Calculated properties

amorphous-phase InGaZnO₄, In atom (neighbours O at 2.03, 2.08, 2.11 and 2.21 Å; nearest metal Ga at 2.95 Å; 2.33 Å from the defect) at an O vacancy (charge +1; the missing O was bonded to 1 In and 2 Ga; nearest metals Ga at 2.2 Å, In at 2.3 Å, Ga at 2.9 Å, In at 2.9 Å and Zn at 3.6 Å) | LAK on r2SCAN geometries (remark: a learned potential made the glass; this form is never the stable one in HSE06) | s-like net spin within the atom's PAW radius 0.059 electrons | p-orbital spin population in the atom's PAW sphere 0.057 electrons | on-site d spin population (PAW sphere) 0.016 electrons